DFT results

| Crystal | Symmetry | Method | Surface formation energy [J/m2] |
|---|---|---|---|
| hexagonal ThPdSi(10-12) surface | P6_3mc | DFT-r2SCAN | 1.34 |